DFT results

## Ag1 Cu1 Pb1 Se4 Zn1 in I-4, #82
DFT-LDA results
lowest optical phonon frequency at Γ (imaginary shown as negative): 45.17 cm-1